Q: What does r2SCAN give for a Ga atom (bonded to 5 O; 3.44 Å from the defect) at interstitial H (charge -1; as a hydroxyl; nearest metals Zn at 2.6 Å, Zn at 2.7 Å, In at 2.7 Å, In at 2.9 Å and Zn at 3.4 Å) in amorphous-phase InGaZnO$_4$ (remark: such values missed their lab check; a learned potential made the glass; it may ionize in a larger cell; metals trap two of the electrons, and in HSE06 such forms are almost never as stable as charge +1)?
A: The ⁷¹Ga quadrupole coupling constant (C_Q) is 18.5 MHz and the quadrupole asymmetry parameter η is 0.74.